Computed values

## Sr3Ga2As4 (space group C2/c, no. 15)
a photodiode's simulation (drift-diffusion, with HSE06's gap and AMSET on r²SCAN's bands) results
photodiode 3 dB bandwidth: 2.96 GHz
bandwidth × quantum efficiency: 2.96 GHz
photodiode saturation current density: 193.4 A/cm²
quantum efficiency η at λ = 355 nm: 100 %

## Sr2ZnS3 (space group Pnma, no. 62)
a photodiode's simulation (drift-diffusion, with HSE06's gap and AMSET on r²SCAN's bands) results
remark: for evenly absorbed light, since the calculation absorbs none
photodiode 3 dB bandwidth: 6.80 GHz
photodiode saturation current density: 3038.1 A/cm²

## SrZrO3 (space group Pnma)
a photodiode's simulation (drift-diffusion, with HSE06's gap and AMSET on r²SCAN's bands) results
remark: for evenly absorbed light, since the calculation absorbs none
photodiode 3 dB bandwidth: 0.55 GHz
photodiode saturation current density: 419.1 A/cm²

## Tl2GeS3 (space group P-1, no. 2)
a photodiode's simulation (drift-diffusion, with HSE06's gap and AMSET on r²SCAN's bands) results
photodiode 3 dB bandwidth: 1.31 GHz
bandwidth × quantum efficiency: 1.31 GHz
photodiode saturation current density: 152.3 A/cm²
quantum efficiency η at λ = 355 nm: 100 %

## In6S7 (space group P21/m)
a photodiode's simulation (drift-diffusion, with HSE06's gap and AMSET on r²SCAN's bands) results
photodiode 3 dB bandwidth: 3.30 GHz
bandwidth × quantum efficiency: 2.88 GHz
photodiode saturation current density: 1376.3 A/cm²
quantum efficiency η at λ = 580 nm: 87 %

## CdP2 (space group Pna21)
a photodiode's simulation (drift-diffusion, with HSE06's gap and carriers and r²SCAN+rVV10's spectrum) results
remark: for evenly absorbed light, since the calculation absorbs none
photodiode 3 dB bandwidth: 25.55 GHz
photodiode saturation current density: 11957.9 A/cm²

## Ag5SbS4 (space group Cc, no. 9), wavelength: 355, thickness: 2000, diameter: 50, bias: 3, gap: HSE06, bands: semilocal
a photodiode's simulation (drift-diffusion, with HSE06's gap and AMSET on r²SCAN's bands) results
photodiode 3 dB bandwidth: 1.32 GHz
quantum efficiency η at λ = 355 nm: 100 %
bandwidth × quantum efficiency: 1.32 GHz
photodiode saturation current density: 91.6 A/cm²

## chalcopyrite MgSiAs2 (space group I-42d)
a photodiode's simulation (drift-diffusion, with HSE06's gap and carriers and r²SCAN's spectrum) results
remark: for evenly absorbed light, since the calculation absorbs none
photodiode 3 dB bandwidth: 67.40 GHz
photodiode saturation current density: 29238.3 A/cm²

## NaLiTe (space group Pnma, no. 62)
a photodiode's simulation (drift-diffusion, with HSE06's gap and AMSET on r²SCAN's bands) results
photodiode 3 dB bandwidth: 1.93 GHz
bandwidth × quantum efficiency: 1.37 GHz
photodiode saturation current density: 367.0 A/cm²
quantum efficiency η at λ = 355 nm: 71 %

## orthorhombic perovskite LaGaO3
a photodiode's simulation (drift-diffusion, with HSE06's gap and AMSET on r²SCAN's bands) results
remark: for evenly absorbed light, since the calculation absorbs none
photodiode 3 dB bandwidth: 2.28 GHz
photodiode saturation current density: 1690.8 A/cm²

## K2Cd3Te4 (space group Pnma, no. 62)
a photodiode's simulation (drift-diffusion, with HSE06's gap and AMSET on r²SCAN's bands) results
remark: for evenly absorbed light, since the calculation absorbs none
photodiode 3 dB bandwidth: 0.46 GHz
photodiode saturation current density: 80.7 A/cm²

## HfTeO5 (space group C2/c, no. 15), wavelength: 248, thickness: 2000, diameter: 80, bias: 5, gap: HSE06, bands: semilocal, shift: -0.54
a photodiode's simulation (drift-diffusion from r²SCAN and HSE06, with an input set by hand) results
remark: with an input set by hand
photodiode 3 dB bandwidth: 3.61 GHz
quantum efficiency η at λ = 248 nm: 100 %
bandwidth × quantum efficiency: 3.61 GHz
photodiode saturation current density: 414.6 A/cm²

## YInO3 (space group I2_12_12_1, no. 24), wavelength: 213, thickness: 1000, diameter: 30, bias: 2, gap: HSE06, bands: semilocal
a photodiode's simulation (drift-diffusion, with HSE06's gap and AMSET on r²SCAN's bands) results
photodiode 3 dB bandwidth: 21.93 GHz
quantum efficiency η at λ = 213 nm: 100 %
bandwidth × quantum efficiency: 21.93 GHz
photodiode saturation current density: 2730.7 A/cm²

## DySiO (space group R-3m, no. 166)
a photodiode's simulation (drift-diffusion, with HSE06's gap and AMSET on r²SCAN's bands) results
photodiode 3 dB bandwidth: 2.56 GHz
bandwidth × quantum efficiency: 2.56 GHz
photodiode saturation current density: 201.2 A/cm²
quantum efficiency η at λ = 193 nm: 100 %

## orthorhombic AgInS2
a photodiode's simulation (drift-diffusion, with HSE06's gap and AMSET on r²SCAN's bands) results
photodiode 3 dB bandwidth: 11.75 GHz
bandwidth × quantum efficiency: 11.75 GHz
photodiode saturation current density: 434.5 A/cm²
quantum efficiency η at λ = 193 nm: 100 %

## InSbS (space group C2/m, no. 12)
a photodiode's simulation (drift-diffusion, with HSE06's gap and carriers and r²SCAN+rVV10's spectrum) results
remark: for evenly absorbed light, since the calculation absorbs none
photodiode 3 dB bandwidth: 4.45 GHz
photodiode saturation current density: 612.5 A/cm²